{"formula": "trigonal Mg2ZnO3", "sg": "#156", "case": "P3m1 ordered phase, 33% dissimilar pairs", "xc": "HSE06", "calculated VBM–CBM gap [eV]": 3.75}
{"formula": "hexagonal GeSiC2", "sg": "#187", "case": "at 6 GPa", "xc": "optB88-vdW", "volume per atom [Å³ per atom]": 13.7}
{"formula": "TiO", "sg": "P42/mmc", "case": "at 10 GPa", "xc": "PBE", "remark": "doubtful", "density of states N(E) averaged over approximately EF ± 0.2 eV [states/eV per atom]": 0.594}
{"formula": "sphalerite (zinc sulfide)", "case": "-1.2% (001) biaxial strain", "xc": "PBE", "crystallographic density Dx [g/cc]": 4.051, "average nearest-neighbor distance [angstrom]": 2.350, "smallest first-neighbour distance of zinc [angstrom]": 2.350, "maximum first-shell bond length around zinc [angstrom]": 2.350, "relative change in the (001) interplanar spacing [%]": 1.383, "experiment": "unstrained ZnS (F-43m): density 4080 kg/m³ (polycrystal, standard CVD)"}
{"formula": "Ag5Cl4Br", "sg": "C2/m", "case": "-1.5% biaxial strain in the (001) plane", "xc": "PBEsol", "maximum first-shell bond length around bromine [angstrom]": 2.801, "relative change in the (001) interplanar spacing [%]": 2.313}
{"formula": "cubic PbZrO3", "sg": "Pm-3m", "case": "started as Pmmm", "xc": "HSE06@PBE", "calculated VBM–CBM gap [eV]": 3.50}
{"formula": "HfSSe", "sg": "R3m", "case": "+2.4% uniaxial strain along [1-100]", "xc": "PET-OMat-S+D3(BJ) (machine-learned potential)", "volume per atom [Å³ per atom]": 22.9}
{"formula": "cubic zirconium monosilicide", "sg": "#225", "case": "lattice fixed to that of ZrAs", "xc": "PBE", "C44 [GPa]": 22.89}
{"formula": "PbSrHf2O6", "sg": "P4/mmm", "xc": "SevenNet-l3i5+D3(BJ) (machine-learned potential)", "E_f [eV/atom]": -3.03}
{"formula": "rhombohedral Ag2In", "sg": "#166", "xc": "PBEsol", "unit-cell edge length a [angstrom]": 3.060, "c [angstrom]": 20.79, "crystallographic density Dx [g/cc]": 9.768, "average nearest-neighbor distance [angstrom]": 2.873}
{"formula": "cubic sodium thioarsenate", "sg": "#217", "xc": "MACE-MPA-0+D3(BJ) (machine-learned potential)", "longitudinal sound velocity vl (polycrystalline) [km s⁻¹]": 4.162, "transverse sound velocity vt of the polycrystalline aggregate [km s⁻¹]": 2.086, "ΘD (elastic) [K]": 253.6}
{"formula": "Ta2WCo9", "sg": "P-3m1", "xc": "PBE", "calculated VBM–CBM gap [eV]": 0.00}
{"formula": "orthorhombic AgCd2AlS4", "sg": "#31", "xc": "PBEsol", "conduction-band effective mass [mₑ]": 0.17}
{"formula": "Sc2O3", "sg": "R3m", "case": "-0.5% uniaxial strain along [1-100]", "xc": "PET-OMat-S+D3(BJ) (machine-learned potential)", "total energy per atom referenced to zero strain [meV/atom]": 0.131, "axial stress under uniaxial loading (tensile positive) [GPa]": -0.702}
{"formula": "CuPt-ordered Ga2PAs", "case": "+0.75% (0001) biaxial strain", "xc": "PET-MAD-S 1.6 (machine-learned potential)", "volume per atom [Å³ per atom]": 21.7}
{"formula": "iridium", "xc": "PBEsol", "B0 [GPa]": 385, "experiment": "bulk modulus 355 GPa (fcc, 300 K)"}
{"formula": "rhombohedral Hg2STe", "sg": "#160", "case": "lattice fixed to that of Cd2STe", "xc": "LDA", "C33 [GPa]": 89.79, "C44 [GPa]": 9.50, "νH": 0.399, "longitudinal sound velocity vl (polycrystalline) [km s⁻¹]": 3.006, "transverse sound velocity vt of the polycrystalline aggregate [km s⁻¹]": 1.232, "ΘD (elastic) [K]": 135.5}
{"formula": "monoclinic HfTi3O8", "sg": "#12", "xc": "PBEsol", "smallest first-neighbour distance of titanium [angstrom]": 1.937, "maximum first-shell bond length around titanium [angstrom]": 2.013}
{"formula": "CdZn3O4", "sg": "Cm", "case": "+3.6% biaxial strain in the (001) plane, other dimensions held", "xc": "PBEsol", "average nearest-neighbor distance [angstrom]": 2.037, "smallest first-neighbour distance of zinc [angstrom]": 1.988, "maximum first-shell bond length around zinc [angstrom]": 2.079}
{"formula": "rhombohedral NaClF2", "sg": "#166", "xc": "PBEsol+D3", "E_f [eV/atom]": -1.62}
{"formula": "tetragonal CdSnO2", "sg": "#99", "xc": "HSE06@PBE", "calculated VBM–CBM gap [eV]": 1.13}
{"formula": "In2Al3P2As3", "sg": "R3m", "case": "at 4 GPa", "xc": "PBEsol", "calculated VBM–CBM gap [eV]": 0.67}
{"formula": "monoclinic Hf3TiO8", "sg": "#10", "xc": "GW (G0W0 from PBE)", "calculated VBM–CBM gap [eV]": 4.01}
{"formula": "HfTi4NbC6", "sg": "P3m1", "xc": "WC", "E_f [eV/atom]": -0.87}